First-principles data

amorphous indium gallium tin oxide (In:Ga:Sn = 4:1:1 in atomic ratio) with interstitial hydrogen, 155-atom cell, configuration 4
functional: DD-PBE0
remark: a learned potential made the glass; not checked against measurements
transition level below conduction band (+1/-1, between each charge's most stable site, counting only the hydride at -1): -0.98 eV
transition level below conduction band (+1/-1, between each charge's most stable site): -0.77 eV

polar orthorhombic ZrO₂ (space group Pca2_1) with 6.25% of the cations replaced by V and 3.12% of the anions replaced by N, fully relaxed, single Zr₃₀V₂O₆₂N₂ SQS
functional: DFT (PBEsol)
remark: not checked against measurements
mean optical permittivity: 5.74

bare hexagonal La2O3(0001), ordered monolayer of the sulfonic acid C10H5F17O3S (R-SO3H → RSO3* + H*, R = 1H,1H,2H,2H-perfluorodecyl, H* on a surface anion), 2.49 molecules per nm², 1 per cell
functional: rev-vdW-DF2
remark: not checked against measurements; includes a rearrangement of the surface
reaction energy per molecule (from the uncoated surface and the gas, negative if favourable): -3.23 eV
reaction energy per area (from the uncoated surface and the gas, negative if favourable): -8.1 eV/nm²

shorted MIM capacitor with a wurtzite Al₀.₆₇Sc₀.₃₃N(0001) dielectric and Pt(111) electrodes, 8 cation planes thick, ordered alloy with zigzag chains of the rarer cation, fcc Pt strained to fit the film, abrupt single-domain model, polarized from bottom to top, with one added N atom in the layer of cation plane 5 from the bottom, one per 55 Å², neutral cell, planes counted from the interface that the polarization points away from
functional: r2SCAN+rVV10
remark: not checked against measurements
density of states at the Fermi level in cation plane 1: 0.022 per eV per cation
density of states at the Fermi level in cation plane 2: 0.0027 per eV per cation
density of states at the Fermi level in cation plane 3: 0.0029 per eV per cation
density of states at the Fermi level in cation plane 4: 0.013 per eV per cation
density of states at the Fermi level in cation plane 5: 0.069 per eV per cation
density of states at the Fermi level in cation plane 6: 0.0094 per eV per cation

amorphous Si2N2O with 1.7 NH2, 3.4 OH and 3.4 NH per nm², Cl atom (bonded to B; one of 3 alike) of intact adsorbed BCl3, coverage 0.85 per nm²
functional: r2SCAN ΔSCF on r2SCAN+rVV10 geometries
remark: its lab check passed, but had no case like this; one small patch, and a learned potential made the glass; the surface is metastable, as it has a lower form; a bond of the surface opens
core-level Cl 2p3/2 binding energy (from the vacuum level of the adsorbate-free surface, calibrated to one measured line): 203.31 eV

amorphous In-Ga-Zn oxide (In:Ga:Zn = 4:2:3), O atom (bonded to 1 In, 2 Ga and 1 Zn; 3.00 Å from the defect) at an O vacancy holding one H (charge -1; as H on metal; the missing O was bonded to 2 In and 1 Ga; nearest metals In at 1.8 Å, In at 1.8 Å, Ga at 2.1 Å, In at 3.1 Å and Ga at 3.2 Å)
functional: HSE06 on r2SCAN geometries
remark: such values missed their lab check; a learned potential made the glass; it may ionize in a larger cell; metals trap two of the electrons, and in HSE06 such forms are almost never as stable as charge +1
quadrupole coupling C_Q of ¹⁷O: -3.68 MHz

diamond-cubic Ge, As–vacancy pair (As_Ge–v_Ge), total spin moment of 0 μB in the -1 charge state and 1 μB in the -2 charge state
functional: HISS
remark: the spin is unsure; such values missed their lab check
vertical emission energy if radiative (electron capture at charge -1): 0.40 eV
vertical photoionization energy (electron release from charge -2): 0.61 eV
vertical emission energy if radiative (hole capture at charge -2): 0.46 eV
vertical photoionization energy (hole release from charge -1): 0.66 eV

m-HfO₂, Nb-Si pair (Nb_Hf–Si_Hf), charge -1, spin 1, about C1 symmetry, nucleus: Si with 5 O at 1.69 to 1.86 Å, part of the defect, 3.26 Å from the atom with the most spin
functional: HSE06 hybrid DFT
remark: the isotropic part lacks core polarization
isotropic ²⁹Si hyperfine coupling a: -44.2 MHz
axial ²⁹Si hyperfine coupling b (A∥ = a + 2b): -1.11 MHz